Calculated properties

- an extra O atom in amorphous Ta39Al14N47, in one cell, at the highest saddle of the easiest endless path, with nearby atoms Ta 2.01, Ta 2.03, Ta 2.11, Ta 2.45 Å away, without zero-point energy: PBEsol on rescaled r2SCAN geometries (remark: not checked against measurements; a most stable site has a host atom moved to another place, and a lower one may have been missed; a lower path may have been missed; for H in metallic glasses such barriers are mostly above the measured ones; a learned potential made the glass) diffusion barrier 2.74 eV
- H-terminated Si(110) (one H per surface Si atom), etch step (*Si)(*SiH)2Si(CH3) + HCl(g) → (*Si)(*SiH)SiCl(CH3) + *SiH2 (HCl breaking the Si-Si chain bond), simulation cell of 1.25 nm²: HSE06-D3(BJ)//r2SCAN+rVV10 (remark: r2SCAN+rVV10 missed its lab check on barriers) E_act (adsorbed reactants → TS) 1.94 eV, E(TS) − E(separated reactants) 1.74 eV, ΔE‡_rev 0.42 eV, effective barrier (largest energy rise from an earlier to a later state along the pathway) 1.94 eV
- (0001) face of bare rhenium, ordered monolayer of the thiol C10H5F17S (R-SH → RS* + ½ H2, R = 1H,1H,2H,2H-perfluorodecyl), packing density 2.54 molecules/nm², 1 per supercell: rev-vdW-DF2 number of gauche defects in the tails 1 per cell, ⟨N_bonds⟩ (molecule–surface) 3 per molecule, average S(molecule)–Re(surface) bond distance 2.64 Å
- single Cl atom + free-standing monolayer h-BN with a 6-atom, one-ring pore and 6 rim atoms each terminated by one H: transition-state theory on r2SCAN+rVV10 (remark: not checked against measurements; rough, by a factor of ten or more; no tunnelling) base-10 logarithm of the through-sheet barrier-crossing rate in s⁻¹ (from the landing position, 25 °C) 0.6, log10 of the prefactor for crossing the barrier through the sheet in s⁻¹, from where it lands, 25 °C 12.9, base-10 logarithm of the through-sheet barrier-crossing rate in s⁻¹ (from the landing position, 400 °C) 7.4, log10 of the prefactor for crossing the barrier through the sheet in s⁻¹, from where it lands, 400 °C 12.9
- a-InGaZnO (In:Ga:Zn = 2:1:3), 12 O atoms (those within 4 Å of the defect) at an O vacancy (charge 0; the missing O was bonded to 1 In, 1 Ga and 2 Zn; nearest metals Zn at 1.6 Å, Zn at 1.6 Å, In at 2.0 Å, Ga at 2.3 Å and Zn at 3.3 Å): r²SCAN (remark: not checked against measurements; a learned potential made the glass) average initial-state O 1s core-level binding energy shift relative to the same atoms in the defect-free structure 0.19 eV
- a-Ga-Zn-O (cation ratio Ga:Zn = 5:1), Ga atom (with a share of the trapped electrons; neighbours O at 1.86, 1.88 and 1.98 Å; nearest metal Ga at 2.38 Å; 1.7 Å from the defect) at an O vacancy with one H 3.9 Å away (charge -1; as H on metal; the missing O was bonded to 2 Ga and 2 Zn; the metals nearest to the vacant site are Ga at 1.4 Å, Ga at 1.7 Å, Ga at 2.1 Å, Ga at 3.0 Å and Ga at 3.6 Å): r²SCAN (remark: a learned potential made the glass; metals trap two of the electrons) defect-induced increase in the s-electron population of the atom's sphere 0.14
- amorphous In-Ga oxide (In:Ga = 1:5), O atom (neighbours Ga at 1.84 Å (which has 5 O), Ga at 1.87 Å (4 O), Ga at 1.97 Å (6 O)), defect-free, quenched sample 8, 1 eV broadening, energy scale calibrated to ZnO's measured peak: r2SCAN with a full core hole (remark: such values missed their lab check; a learned potential made the glass) O K-edge onset energy (σ = 0.25 Mb) 533.09 eV, normalized first moment of the O K-edge XAS spectrum over 528–548 eV 538.90 eV, 1st peak energy in O K-XANES (of 2 peaks) 535.0 eV, absorption peak position E_peak at the O K edge (peak 2 of 2) 538.4 eV
- GaP(110) clean surface, reaction Zn (adatom) + Ga (top layer) → Zn (top layer) + Ga (adatom) (an adatom's exchange into the top layer), A = 1.25 nm² per surface cell: RPBE//r2SCAN+rVV10 (remark: not checked against measurements) ΔrE -0.05 eV